At the r2SCAN+rVV10 level, the etch step (*O)SiF3 + HF(g) + H2O(g) → *OH + H2O(g) + SiF4(g) (HF breaking the last Si-O back bond, with H2O as the proton's relay; once the site has reacted with 2 HF) on amorphous SiO2 with 4.1 F per nm² (at the Si that starts bonded to F at 1.56, F at 1.57, F at 1.57 and O at 1.60 Å, whose 1.60 Å bond breaks, 1.45 nm² cell) (remark: one patch of a glass that a learned potential made; one site of one small amorphous model; the saddle covers only part of the step; the saddle may be that of another motion; the surface is metastable, as it has a lower form) shows a Si-F distance at the transition state (a bond that the reaction forms) of 1.63 Å, a O-H distance at the transition state (a bond that the reaction forms, shorter of two) of 0.96 Å, a O-H distance at the transition state (a bond that the reaction forms, longer of two) of 1.09 Å, a F-H distance at the transition state (a bond that the reaction breaks) of 2.08 Å, a O-H distance at the transition state (a bond that the reaction breaks) of 1.41 Å and a Si-O distance at the transition state (a bond that the reaction breaks) of 1.90 Å.